Within ωB97X-D3(BJ), the gas-phase ligand exchange Al(CH3CH(CH3)O)(CH3)2 + BH3 → AlH(CH3)2 + BH2OCH(CH3)2 is found to have a d(Al-O) for the reacting bond of reactant 1 of 1.70 Å, an Al–O Mayer bond order in the first reactant (reacting bond) of 1.14, a Hirshfeld charge q_Al in reactant 1 of 0.61 e, a length of the reacting B–H bond in the second reactant of 1.20 Å, a MBO(B–H) for the reacting bond in the second reactant of 0.98 and a q(B) (Hirshfeld, second reactant) of 0.18 e.

the Al<sub>2</sub>O<sub>3</sub> model cluster Al(OH)<sub>2</sub>(H<sub>2</sub>O)-OAl(OH)<sub>2</sub>(H<sub>2</sub>O) at the second transition state of its aluminum–oxygen bond scission by H<sub>3</sub>PO<sub>4</sub> in aqueous medium (3 further explicit waters, etchant at 1 mol/L, a path on which the metal first binds the new group; at this point: Al-O breaks) was studied in B3LYP-D4/C-PCM, where its Al–O(leaving group) distance equals 3.138 Å and its magnitude of the imaginary wavenumber equals 52 cm^-1.

Within B3LYP-D4/C-PCM, aqueous Al(OH)F(H2O)-OAl(OH)2(H2O) (before any attack on the bond shown by the dash, its lowest tautomer has a proton moved) is found to have an Al–O(leaving group) distance of 1.831 Å.

the second intermediate in the aqueous cleavage of the Al-O bond of Al(OH)2(H2O)-OSi(OH)3 (a cluster model of a silicate of Al) by HF (3 further explicit waters, etchant at 1 mol/L, a path on which the metal first binds the new group; at this point: with the bond whole and a new group other than water on the metal) was studied in B3LYP-D4/C-PCM, where its Al–O(leaving group) distance equals 1.969 Å, its Al–F distance to the incoming group equals 1.718 Å and its ∠(new bond, bond to LG) equals 91 °.